* Ti3NbC4 in Pm-3m: DFT-r2SCAN density 5.64 g/cm³, energy above competing phases 3 meV/atom, states at Fermi level 0.23 per eV per atom
* Sr2ZrSiO6 in Fm-3m: DFT-r2SCAN density 5.54 g/cm³, energy above competing phases 77 meV/atom, cohesive energy 6.46 eV/atom
* CsNbWN4 in R-3m: r2SCAN+rVV10 density 5.08 g/cm³, energy above competing phases 41 meV/atom, cohesive energy 5.82 eV/atom
* ZnBe2Se3 in Cc: DFT-r2SCAN density 4.69 g/cm³, energy above competing phases 14 meV/atom, cohesive energy 3.67 eV/atom
* Hf7Ta14CuC14 in R-3, no spin: DFT-r2SCAN density 13.94 g/cm³, cohesive energy 8.14 eV/atom, states at Fermi level 0.234 per eV per atom
* Cs2Pd3Te4 in Fmmm: r2SCAN+rVV10 density 6.18 g/cm³, energy above competing phases -32 meV/atom, cohesive energy 3.52 eV/atom
* KZr2TiN4 in R-3m: DFT-r2SCAN density 5.22 g/cm³, energy above competing phases 80 meV/atom, cohesive energy 6.07 eV/atom, states at Fermi level 0.29 per eV per atom
* Mn2Fe21B6 in Fm-3m: DFT-r2SCAN density 7.35 g/cm³, energy above competing phases 52 meV/atom, cohesive energy 5.00 eV/atom, states at Fermi level 0.69 per eV per atom